Formula & Symmetry & System & Functional & Result \\
\hline
K3Ag2GaSe4 & #14 & temperature: 300 & Boltzmann equation in PET-MAD, on a structure that the potential relaxed and DFT didn't & MLIP-BTE ⟨κ_lat⟩ at 300 K 0.34 W m-1 K-1; phonon thermal conductivity in the direction of highest conductivity at 300 K from Boltzmann transport calculations with an ML potential 0.40 W m-1 K-1; min. principal κL (300 K, BTE, MLIP) 0.30 W m-1 K-1; κL anisotropy (max/min) at 300 K from the phonon BTE with an ML potential 1.32; average lattice thermal conductivity without isotope scattering at 300 K from the Boltzmann transport equation with a machine-learned interatomic potential 0.34 W m-1 K-1; mean relative phonon linewidth at 300 K (BTE, machine-learning potential) 6.73 % \\
Li2BeTiO4 & #121 & temperature: 300 & Boltzmann equation in PET-MAD, on a structure that the potential relaxed and DFT didn't & MLIP-BTE ⟨κ_lat⟩ at 300 K 28.09 W m-1 K-1; phonon thermal conductivity in the direction of highest conductivity at 300 K from Boltzmann transport calculations with an ML potential 32.69 W m-1 K-1; min. principal κL (300 K, BTE, MLIP) 18.89 W m-1 K-1; κL anisotropy (max/min) at 300 K from the phonon BTE with an ML potential 1.73; average lattice thermal conductivity without isotope scattering at 300 K from the Boltzmann transport equation with a machine-learned interatomic potential 29.03 W m-1 K-1; mean relative phonon linewidth at 300 K (BTE, machine-learning potential) 0.68 % \\
SrCu2O2 & #141 & temperature: 300 & Boltzmann equation in PET-MAD, on a structure that the potential relaxed and DFT didn't & MLIP-BTE ⟨κ_lat⟩ at 300 K 2.25 W m-1 K-1; phonon thermal conductivity in the direction of highest conductivity at 300 K from Boltzmann transport calculations with an ML potential 2.36 W m-1 K-1; min. principal κL (300 K, BTE, MLIP) 2.20 W m-1 K-1; κL anisotropy (max/min) at 300 K from the phonon BTE with an ML potential 1.07; average lattice thermal conductivity without isotope scattering at 300 K from the Boltzmann transport equation with a machine-learned interatomic potential 2.26 W m-1 K-1; mean relative phonon linewidth at 300 K (BTE, machine-learning potential) 6.79 % \\
NaSi3As & R3m & temperature: 300 & Boltzmann equation in PET-MAD, on a structure that the potential relaxed and DFT didn't & MLIP-BTE ⟨κ_lat⟩ at 300 K 5.67 W m-1 K-1; phonon thermal conductivity in the direction of highest conductivity at 300 K from Boltzmann transport calculations with an ML potential 8.18 W m-1 K-1; min. principal κL (300 K, BTE, MLIP) 0.66 W m-1 K-1; κL anisotropy (max/min) at 300 K from the phonon BTE with an ML potential 12.38; average lattice thermal conductivity without isotope scattering at 300 K from the Boltzmann transport equation with a machine-learned interatomic potential 5.71 W m-1 K-1; mean relative phonon linewidth at 300 K (BTE, machine-learning potential) 1.42 % \\
CaNb2O4 & Pbcm & temperature: 300 & Boltzmann equation in PET-MAD, on a structure that the potential relaxed and DFT didn't & MLIP-BTE ⟨κ_lat⟩ at 300 K 15.61 W m-1 K-1; phonon thermal conductivity in the direction of highest conductivity at 300 K from Boltzmann transport calculations with an ML potential 22.13 W m-1 K-1; min. principal κL (300 K, BTE, MLIP) 6.84 W m-1 K-1; κL anisotropy (max/min) at 300 K from the phonon BTE with an ML potential 3.23; average lattice thermal conductivity without isotope scattering at 300 K from the Boltzmann transport equation with a machine-learned interatomic potential 15.77 W m-1 K-1; mean relative phonon linewidth at 300 K (BTE, machine-learning potential) 0.66 % \\
KCuO2 & Cmcm & temperature: 300 & Boltzmann equation in PET-MAD, on a structure that the potential relaxed and DFT didn't & MLIP-BTE ⟨κ_lat⟩ at 300 K 3.80 W m-1 K-1; phonon thermal conductivity in the direction of highest conductivity at 300 K from Boltzmann transport calculations with an ML potential 9.05 W m-1 K-1; min. principal κL (300 K, BTE, MLIP) 1.03 W m-1 K-1; κL anisotropy (max/min) at 300 K from the phonon BTE with an ML potential 8.80; average lattice thermal conductivity without isotope scattering at 300 K from the Boltzmann transport equation with a machine-learned interatomic potential 3.85 W m-1 K-1; mean relative phonon linewidth at 300 K (BTE, machine-learning potential) 4.81 % \\
Fe3InO6 & #206 & temperature: 300, grain: 50 & Boltzmann equation in PET-OMat, on a structure that the potential relaxed and DFT didn't & MLIP-BTE ⟨κ_lat⟩ at 300 K 6.45 W m-1 K-1; phonon thermal conductivity in the direction of highest conductivity at 300 K from Boltzmann transport calculations with an ML potential 6.45 W m-1 K-1; min. principal κL (300 K, BTE, MLIP) 6.45 W m-1 K-1; κL anisotropy (max/min) at 300 K from the phonon BTE with an ML potential 1.00; average lattice thermal conductivity without isotope scattering at 300 K from the Boltzmann transport equation with a machine-learned interatomic potential 6.46 W m-1 K-1; mean relative phonon linewidth at 300 K (BTE, machine-learning potential) 2.57 % \\
YSeF & P4/nmm & temperature: 300 & Boltzmann equation in PET-MAD, on a structure that the potential relaxed and DFT didn't & MLIP-BTE ⟨κ_lat⟩ at 300 K 3.77 W m-1 K-1; phonon thermal conductivity in the direction of highest conductivity at 300 K from Boltzmann transport calculations with an ML potential 4.36 W m-1 K-1; min. principal κL (300 K, BTE, MLIP) 2.59 W m-1 K-1; κL anisotropy (max/min) at 300 K from the phonon BTE with an ML potential 1.68; average lattice thermal conductivity without isotope scattering at 300 K from the Boltzmann transport equation with a machine-learned interatomic potential 3.82 W m-1 K-1; mean relative phonon linewidth at 300 K (BTE, machine-learning potential) 3.28 % \\
K5TlCd2Ga2Se8 & #4 & temperature: 300 & Boltzmann equation in PET-MAD, on a structure that the potential relaxed and DFT didn't & MLIP-BTE ⟨κ_lat⟩ at 300 K 0.24 W m-1 K-1; phonon thermal conductivity in the direction of highest conductivity at 300 K from Boltzmann transport calculations with an ML potential 0.32 W m-1 K-1; min. principal κL (300 K, BTE, MLIP) 0.19 W m-1 K-1; κL anisotropy (max/min) at 300 K from the phonon BTE with an ML potential 1.67; average lattice thermal conductivity without isotope scattering at 300 K from the Boltzmann transport equation with a machine-learned interatomic potential 0.25 W m-1 K-1; mean relative phonon linewidth at 300 K (BTE, machine-learning potential) 7.79 % \\
BaAlSiH & P3m1 & temperature: 300 & Boltzmann equation in PET-MAD, on a structure that the potential relaxed and DFT didn't & MLIP-BTE ⟨κ_lat⟩ at 300 K 10.12 W m-1 K-1; phonon thermal conductivity in the direction of highest conductivity at 300 K from Boltzmann transport calculations with an ML potential 11.31 W m-1 K-1; min. principal κL (300 K, BTE, MLIP) 7.74 W m-1 K-1; κL anisotropy (max/min) at 300 K from the phonon BTE with an ML potential 1.46; average lattice thermal conductivity without isotope scattering at 300 K from the Boltzmann transport equation with a machine-learned interatomic potential 10.25 W m-1 K-1; mean relative phonon linewidth at 300 K (BTE, machine-learning potential) 1.05 % \\
LaMgIO6 & #163 & temperature: 300 & Boltzmann equation in PET-MAD, on a structure that the potential relaxed and DFT didn't & MLIP-BTE ⟨κ_lat⟩ at 300 K 6.94 W m-1 K-1; phonon thermal conductivity in the direction of highest conductivity at 300 K from Boltzmann transport calculations with an ML potential 7.43 W m-1 K-1; min. principal κL (300 K, BTE, MLIP) 5.96 W m-1 K-1; κL anisotropy (max/min) at 300 K from the phonon BTE with an ML potential 1.25; average lattice thermal conductivity without isotope scattering at 300 K from the Boltzmann transport equation with a machine-learned interatomic potential 6.96 W m-1 K-1; mean relative phonon linewidth at 300 K (BTE, machine-learning potential) 1.36 % \\
GdYO2H2 & #115 & temperature: 300 & Boltzmann equation in PET-OMat, on a structure that the potential relaxed and DFT didn't & MLIP-BTE ⟨κ_lat⟩ at 300 K 17.81 W m-1 K-1; phonon thermal conductivity in the direction of highest conductivity at 300 K from Boltzmann transport calculations with an ML potential 18.72 W m-1 K-1; min. principal κL (300 K, BTE, MLIP) 15.99 W m-1 K-1; κL anisotropy (max/min) at 300 K from the phonon BTE with an ML potential 1.17; average lattice thermal conductivity without isotope scattering at 300 K from the Boltzmann transport equation with a machine-learned interatomic potential 17.97 W m-1 K-1; mean relative phonon linewidth at 300 K (BTE, machine-learning potential) 1.70 % \\
Ba3Lu4O9 & #146 & temperature: 300 & Boltzmann equation in PET-MAD, on a structure that the potential relaxed and DFT didn't & MLIP-BTE ⟨κ_lat⟩ at 300 K 1.67 W m-1 K-1; average lattice thermal conductivity without isotope scattering at 300 K from the Boltzmann transport equation with a machine-learned interatomic potential 1.68 W m-1 K-1; mean relative phonon linewidth at 300 K (BTE, machine-learning potential) 5.93 %; κC/(κP + κC) at 300 K (phonon BTE, ML potential) 28.70 %; τ_4ph⁻¹/τ_tot⁻¹ for heat-carrying phonons at T = 300 K (machine-learned potential, Boltzmann equation) 7.3 %; Λ at κ_cum/κL = 0.5 (MLP-based phonon BTE, 300 K) 10.6 nm \\
Sr4CdMn2O9 & P321 & temperature: 300 & Boltzmann equation in PET-OMat, on a structure that the potential relaxed and DFT didn't & MLIP-BTE ⟨κ_lat⟩ at 300 K 2.13 W m-1 K-1; phonon thermal conductivity in the direction of highest conductivity at 300 K from Boltzmann transport calculations with an ML potential 3.28 W m-1 K-1; min. principal κL (300 K, BTE, MLIP) 1.56 W m-1 K-1; κL anisotropy (max/min) at 300 K from the phonon BTE with an ML potential 2.11; average lattice thermal conductivity without isotope scattering at 300 K from the Boltzmann transport equation with a machine-learned interatomic potential 2.14 W m-1 K-1; mean relative phonon linewidth at 300 K (BTE, machine-learning potential) 3.09 % \\
Be7SiN6 & Pmm2 & temperature: 300 & Boltzmann equation in PET-MAD, on a structure that the potential relaxed and DFT didn't & MLIP-BTE ⟨κ_lat⟩ at 300 K 41.40 W m-1 K-1; phonon thermal conductivity in the direction of highest conductivity at 300 K from Boltzmann transport calculations with an ML potential 61.76 W m-1 K-1; min. principal κL (300 K, BTE, MLIP) 28.57 W m-1 K-1; κL anisotropy (max/min) at 300 K from the phonon BTE with an ML potential 2.16; average lattice thermal conductivity without isotope scattering at 300 K from the Boltzmann transport equation with a machine-learned interatomic potential 41.61 W m-1 K-1; mean relative phonon linewidth at 300 K (BTE, machine-learning potential) 0.75 % \\
TiSn3O8 & #65 & temperature: 300 & Boltzmann equation in PET-MAD, on a structure that the potential relaxed and DFT didn't & MLIP-BTE ⟨κ_lat⟩ at 300 K 22.72 W m-1 K-1; phonon thermal conductivity in the direction of highest conductivity at 300 K from Boltzmann transport calculations with an ML potential 29.55 W m-1 K-1; min. principal κL (300 K, BTE, MLIP) 18.32 W m-1 K-1; κL anisotropy (max/min) at 300 K from the phonon BTE with an ML potential 1.61; average lattice thermal conductivity without isotope scattering at 300 K from the Boltzmann transport equation with a machine-learned interatomic potential 23.40 W m-1 K-1; mean relative phonon linewidth at 300 K (BTE, machine-learning potential) 1.30 % \\